H_i near a-SiO2 on β-Ga2O3(-201) (site in a-SiO2 at 1.6 Å from interface no. 2, bound to 1 O in the +1 state and to 1 Ga in the -1 state) was studied in HISS (remark: one site in one model; one charge is only metastable; the H stays a proton, with its electrons on the stack's own atoms; its depth differs with its charge; the same calculation in HSE06 missed its lab check), where its transition level above valence band of β-Ga2O3 (+1/0) equals 7.06 eV. O_i near a-Al2O3 on β-Ga2O3(-201) (0.7 Å into the β-Ga2O3 from interface 1, bonded to 3 Ga at charge +1, bonded to 3 Ga at charge -2) was studied in DFT (r2SCAN) (remark: one site in one model; the defect moves or rebonds away from this site; not converged with the cell's size; its depth differs with its charge; the same calculation in HSE06 missed its lab check), where its transition level above valence band of β-Ga2O3 (0/-2) equals 2.31 eV.